First-principles data

Crystal; Space group; Method; Remark; Mixing energy relative to Sr2HfZrO6 and Sr2HfZrS6 in the I4/m structure [meV/atom]
tetragonal Sr2HfZrS2O4; I4/m; MACE-MPA-0 (machine-learned potential); doubtful: the cell and its end members may not have kept one structure; 84.44